Computed values

* monoclinic hafnium dioxide, Nb$_\text{Hf}$–Sc$_\text{Hf}$ pair, charge -1, spin 1/2, about C1 symmetry, nucleus: O with 1 Nb at 2.04 Å and 2 Hf at 2.04 to 2.14 Å, 2.04 Å from the atom with the most spin: hybrid DFT (HSE06) ¹⁷O isotropic hyperfine coupling constant 2.36 MHz, A$_{dip}$(¹⁷O) (A∥ = A$_{iso}$ + 2A_dip) -3.71 MHz, C$_Q$(¹⁷O) -1.49 MHz, EFG asymmetry (V$_{xx}$ − V$_{yy}$)/V$_{zz}$ 0.79, Voronoi spin population of the atom 0.030 electrons, p-orbital spin population in the atom's PAW sphere 0.005 electrons
* α-aluminium oxide (R$\bar{3}$c), Ga$_\text{Al}$–Y$_\text{Al}$ pair, charge -1, spin 1/2, about C1 symmetry, nucleus: O with 2 Al at 1.74 to 1.83 Å, 1 Ga at 2.04 Å and 1 Y at 2.20 Å, 2.04 Å from the atom with the most spin: hybrid DFT (HSE06) (remark: this charge is never the stable one) ¹⁷O isotropic hyperfine coupling constant -171 MHz, A$_{dip}$(¹⁷O) (A∥ = A$_{iso}$ + 2A_dip) -19.4 MHz, C$_Q$(¹⁷O) 2.45 MHz, EFG asymmetry (V$_{xx}$ − V$_{yy}$)/V$_{zz}$ 0.23, Voronoi spin population of the atom 0.131 electrons, s-projected spin magnetization within the atom's PAW sphere 0.019 electrons
* ordered Hf$_{0.5}$Zr$_{0.5}$O$_2$ (Pc), Al$_\text{Zr}$–C$_\text{O}$ pair, polar orthorhombic phase, Hf and Zr in alternate (001) planes, charge 0, spin 1/2, on the O site with 1 Hf and 2 Zr at a mean 2.11 Å, about C1 symmetry, nucleus: O with 1 C at 1.48 Å, 1 Zr at 2.11 Å and 2 Hf at 2.21 to 2.84 Å, 1.48 Å from the atom with the most spin: PBEsol on HSE06 geometries ¹⁷O isotropic hyperfine coupling constant -0.50 MHz, A$_{dip}$(¹⁷O) (A∥ = A$_{iso}$ + 2A_dip) -10.9 MHz, C$_Q$(¹⁷O) -6.82 MHz, Voronoi spin population of the atom 0.068 electrons
* monoclinic zirconium oxide (P2$_1$/c), Nb$_\text{Zr}$–Sr$_\text{Zr}$ pair, charge -2, spin 1/2, about C1 symmetry, nucleus: O with 1 Zr at 1.99 Å, 1 Nb at 2.01 Å and 1 Sr at 2.44 Å, 2.01 Å from the atom with the most spin: PBEsol on HSE06 geometries ¹⁷O isotropic hyperfine coupling constant 5.09 MHz, A$_{dip}$(¹⁷O) (A∥ = A$_{iso}$ + 2A_dip) -3.26 MHz, Voronoi spin population of the atom 0.038 electrons